First-principles data

Formula	Symmetry	Case	Theory	Remark	Common logarithm of the equilibrium Ar-to-host atom ratio in solid solution at 100 °C	Common logarithm of the equilibrium Ar-to-host atom ratio in solid solution at 400 °C	Common logarithm of the equilibrium Ar-to-host atom ratio in solid solution at 800 °C
Ru	P63/mmc	Ar trapped at a vacancy, vacancies in equilibrium, under 1 bar of Ar, if no compound forms	PBEsol on rescaled r²SCAN geometries	not checked against measurements	-122.9	-70.9	-46.7